First-principles data

r²SCAN+rVV10//rev-vdW-DF2 predicts that solid Mo(C10H16Si)(CO)3 (C10H16Si has SMILES Cc1ccc([Si](C)(C)C)cc1) (molecular crystal, P21/c symmetry, primitive-cell Z = 4, hypothetical structure with the Cr analogue as template) (remark: the same calculation in rev-vdW-DF2 missed its lab check on differences between like compounds) has a static sublimation energy (no vibrations) of 129.6 kJ/mol and a sublimation enthalpy at 298 K (estimated as the static energy minus 2RT) of 124.7 kJ/mol.
HSE06 gives Fe_{Ga} in hexagonal gallium(III) nitride (spin-polarized, total moment 5 μB at charge state 0 and 4 μB at charge state -1) (remark: this level is far from its measurements) a mass-weighted displacement ΔQ between the charge states (0/-1) of 0.88 amu^½ Å and a largest displacement of an atom between the charge states (0/-1) of 0.08 Å.
transition-state theory on r²SCAN+rVV10 gives a lone cobalt adatom on a pseudomorphic Ir monolayer film on Ru(0001) (remark: not checked against measurements; the added element's arrangement is assumed) a rate per path of hopping in the easiest direction (25 °C) of 2e+09 s⁻¹, a rate per path of hopping in the easiest direction (100 °C) of 8.3e+09 s⁻¹, a rate per path of hopping in the easiest direction (250 °C) of 4.1e+10 s⁻¹ and a rate per path of hopping in the easiest direction (400 °C) of 1e+11 s⁻¹.
r²SCAN+rVV10 gives a short-circuited Ru(0001)/Hf0.5Zr0.5O2(111)/Ru(0001) capacitor with a polar Pca2_1 film (6 cation planes thick, ordered alloy, hcp Ru strained to fit the film, abrupt single-domain model, polarization counted from cubic fluorite, with 1/2 O removed for each outermost cation at its top interface, polarized toward the top interface, at the interface that the polarization points away from) (remark: not checked against measurements) an areal density of contacts from the film's O to the electrode's Ru of 11.0 per nm², a shortest length of contacts from the film's O to the electrode's Ru of 1.98 Å, a mean length of contacts from the film's O to the electrode's Ru of 2.19 Å, an areal density of contacts from the film's Zr to the electrode's Ru of 17.7 per nm², a shortest length of contacts from the film's Zr to the electrode's Ru of 2.93 Å and a mean length of contacts from the film's Zr to the electrode's Ru of 3.42 Å.
r²SCAN+rVV10 gives a freestanding (100)-oriented ZrO2 thin film 6 cation layers thick, cut from the ferroelectric orthorhombic Pca2_1 phase (polar axis along c, 2 H2O adsorbed on each surface per 26 Å² cell) (remark: this method missed its lab check) a surface energy (mean of both faces, relative to the crystal and free H2O at 0 K) of -0.09 J/m2 and an energy change from the bare film (per H2O taken up, negative if favorable) of -1.490 eV.
HSE06 on r²SCAN geometries gives an O atom (bonded to 1 In, 1 Ga and 1 Zn at 1.83 to 2.13 Å) in amorphous In-Ga-Zn oxide (In:Ga:Zn = 2:1:2) (defect-free, quenched sample 2) (remark: such values missed their lab check; a learned potential made the glass) a quadrupole coupling C_Q of ¹⁷O of 5.14 MHz.
PBEsol on r²SCAN geometries gives substitutional Pt on the W site in amorphous W2N (mean value over the sites sampled) (remark: not checked against measurements; a learned potential made the glass) a substitution energy (against bulk Pt and bulk W) of -0.46 eV.
rev-vdW-DF2 gives SiMe3Cl adsorbed on bare β-Mo2N(001) (undissociated, 0.69 molecules/nm²) (remark: the same calculation in r2SCAN+rVV10 missed its lab check; the surface is metastable, as it has a lower form; at best metastable, as a reacted form is lower in r2SCAN+rVV10) an adsorption energy (negative if bound) of -0.77 eV.